First-principles data

At the rev-vdW-DF2 level, NH₂NH on F/Ru(0001) at an F precoverage of 9.8 atoms/nm² (1.02 nm² cell) shows a sum of net atomic Bader charges over the adsorbate of 0.01 e, a change in surface work function after adsorption of -0.93 eV and a highest adsorbate normal-mode frequency (harmonic approximation) of 3244 1/cm. At the rev-vdW-DF2 level, CHOH on O/Mo(110) at an O precoverage of 10.7 atoms/nm² (1.12 nm² cell) (remark: the layer has a lower arrangement that the search missed) shows a sum of net atomic Bader charges over the adsorbate of -0.66 e, a change in surface work function after adsorption of -0.41 eV and a highest adsorbate normal-mode frequency (harmonic approximation) of 3444 1/cm.